formula	symmetry	system	theory	remark	result
tetragonal ordered Mg$_{0.5}$Zn$_{0.5}$O	I4$_{1}$/amd	under 5 GPa pressure	DFT (LDA)	-	average volume per atom 9.0 Å³/atom
rhombohedral BaIr$_{2}$Ni	R3m	-	HSEsol	-	average volume per atom 21.7 Å³/atom
orthorhombic TaRuPtPd	Pmmm	-	SCAN	-	N(E) within ~0.2 eV of E$_{F}$ 0.631 states/eV per atom; mean Fermi velocity ⟨v$_{F}$⟩ 3.565 10⁵ m/s
rhombohedral SrTaN$_{2}$	R$\bar{3}$m	-	PET-OMat-S (machine-learned potential)	without LO-TO splitting	highest phonon wavenumber at q = 0 (without LO–TO splitting) 560 cm⁻¹
monoclinic InAlBP$_{3}$	Cm	-	DFT (r2SCAN)	doubtful	m$_{e}$* 0.35 m0
monoclinic AlGa$_{3}$N$_{3}$As	Cm	same cell size and shape as AlGa$_{3}$N$_{3}$P	DFT-PBEsol	-	wavenumber of the lowest-lying optical phonon at the Brillouin zone centre (negative if imaginary) 67.92 cm⁻¹
monoclinic Cd$_{2}$MnI$_{5}$Cl	Cm	-1.5% [100] uniaxial strain	r2SCAN+rVV10	-	lattice parameter a 7.028 angstrom; b 12.56 angstrom; unit cell dimension c 6.843 angstrom; calculated density 5.224 g/cm^3; ⟨d$_{NN}$⟩ 2.790 angstrom; shortest center-to-vertex distance in the Cd coordination polyhedron 2.759 angstrom
monoclinic Ga$_{2}$AlP$_{2}$As	Cm	+1.6% [100] uniaxial strain	DFT (r2SCAN)	-	elastic strain energy 2.273 meV atom⁻¹; σ (uniaxial, tension positive) 2.156 GPa
rhombohedral ordered Cd$_{0.5}$Zn$_{0.5}$S$_{0.625}$Se$_{0.375}$	R3m	-	DFT (r2SCAN)	-	ΔE$_{f}$ -0.83 eV atom⁻¹
monoclinic BePbS$_{2}$	C2/m	-	DFT-PBEsol	-	wavenumber of the lowest-lying optical phonon at the Brillouin zone centre (negative if imaginary) -249.9 cm⁻¹
orthorhombic ordered Hf$_{0.25}$Zr$_{0.75}$VSn	Amm2	-	SevenNet-0 (machine-learned potential)	doubtful: it relaxed to a cell whose proportions differ from the given one's by over 8%	ΔE$_{f}$ -0.29 eV atom⁻¹
trigonal GeS (germanium(II) sulfide)	P3m1	-	optB86b-vdW	-	wavenumber of the lowest-lying optical phonon at the Brillouin zone centre (negative if imaginary) 226.5 cm⁻¹
triclinic LiAgGa$_{2}$Se$_{3}$Te	P1	-	PET-MAD-S 1.6 (machine-learned potential)	-	B$_{0}$ 42 GPa
tetragonal TaPd	P4/nmm	biaxial ε$_{∥}$ = -3%, (001) plane	PET-OMat-S (machine-learned potential)	-	elastic strain energy 22.65 meV atom⁻¹; half-trace of the in-plane stress tensor (compression negative) -6.251 GPa
tetragonal NbWC	P4/nmm	-	mBEEF	-	average volume per atom 12.8 Å³/atom
cubic ScNbW$_{4}$	F$\bar{4}$3m	-	PET-OMAD-S (machine-learned potential)	without LO-TO splitting	highest phonon wavenumber at q = 0 (without LO–TO splitting) 280 cm⁻¹
Ba6MoWO12	R-3	-	DFT-PBEsol	-	ΔE$_{f}$ -2.67 eV atom⁻¹
Sn4Ge7Si	P3m1	-2% biaxial strain in the (0001) plane	GFN1-xTB (tight binding)	-	average volume per atom 26.0 Å³/atom
Al5Ge	Cmmm	-	r2SCAN+D3(BJ)	-	ΔE$_{f}$ 0.10 eV atom⁻¹
tetragonal MgGa$_{2}$Te$_{4}$	P$\bar{4}$2m	-	PET-OMat-S (machine-learned potential)	-	ΔE$_{f}$ -0.48 eV atom⁻¹
gray arsenic	R$\bar{3}$m	-2% [11$\bar{2}$0] uniaxial strain	HSE06+D3(BJ)	-	N(E) within ~0.2 eV of E$_{F}$ 0.038 states/eV per atom; elastic strain energy 2.777 meV atom⁻¹; σ (uniaxial, tension positive) -2.287 GPa
Cs2KMoBrF5	I4mm	+1.5% biaxial strain in the (001) plane	CHGNet 0.3.0+D3(BJ) (machine-learned potential)	-	elastic strain energy 1.480 meV atom⁻¹; half-trace of the in-plane stress tensor (compression negative) 0.638 GPa
trigonal Sn$_{4}$TiS$_{4}$Se$_{6}$	P3m1	under 2 GPa pressure	CAM-B3LYP	-	computed electronic band gap 3.32 eV
cubic Cr$_{6}$PdPtN$_{2}$	Fm$\bar{3}$m	+6.75% [001]/[110] shear strain	HSE12s	-	N(E) within ~0.2 eV of E$_{F}$ 0.333 states/eV per atom; degree of spin polarisation around E$_{F}$ 20.98 %; maximum atom-resolved spin moment 3.011 Bohr magnetons